Computed values

hybrid DFT (HSE06) gives technetium on the silicon site (Tc_Si) in zinc-blende Si0.5Ge0.5 (ordered alloy, lowest-energy configuration for each charge state) (remark: not checked against measurements) a diagonal component of the isotropic elastic dipole tensor, P11 = P22 = P33 (charge state +1, EF at VBM, positive for lattice expansion) of 2.4 eV.